Hf2VS6 (space group R-3), -3% biaxial strain in the (0001) plane; r2SCAN+D3(BJ); magnetic moment 0.11 μB/atom
orthorhombic Fe₆NiPt₅ (space group #71), -1% biaxial strain in the (100) plane; r²SCAN; magnetic moment 1.79 μB/atom
RbCrTeO6 (space group P312), at 15 GPa; vdW-DF2; magnetic moment 0.11 μB/atom
rhombohedral CsF₆Ir (space group #166), -0.75% uniaxial strain along [0001]; r²SCAN; magnetic moment 0.25 μB/atom